Simulation summary

formula & space group & system & theory & calculated band gap [eV] \\
\hline
FrAgS & Cmcm, No. 63 & - & HSE & 2.7 \\
Sr4S3 & R-3m, No. 166 & - & DFT-LDA & 0.0 \\
La3ZnN & - & (11-20) film, about 11 Å thick (on the ordered crystal's own axes), with Lu for the outermost La & SG4 & 0.0 \\
Co4Pd(11-20) surface & R-3m, No. 166 & 6.3 Å film & r²SCAN & 0.0 \\